Simulation summary

Crystal	System	Functional	Distance from the Ru antisite atom to the nearest other Ru atom [angstrom]	Shortest Ru-Al bond length at the antisite atom [angstrom]	Ru-antisite Bader charge [e]	m_Ru,antisite (Hirshfeld) [μ_B]	Voronoi atomic volume of the antisite Ru atom [Å³]
Ru→Al substitution (Ru in place of Al) at the Σ3 (111)[1-10] symmetric tilt GB in CsCl-structure RuAl	antisite at the lowest-energy site, one per 0.62 nm²	r²SCAN	2.63	3.12	-0.04	0.00	15.7